Computed values

With RS-DDH, we obtain for a neutral Ba vacancy in Ba6ZrS8 (Fm-3m) (30-atom cell) a calculated widest gap near the Fermi level of 2.413 eV, a calculated gap between filled and empty levels of 0.135 eV, a net spin moment of the cell of 2 μB and a largest spin moment on one atom of 0.359 μB.